Calculated properties

Mo3S5Se (P3m1) by rVV10 => electron band mass 0.69 m_0
Rh4SbAs3Se4 (R3) by r2SCAN meta-GGA => electron band mass 0.49 m_0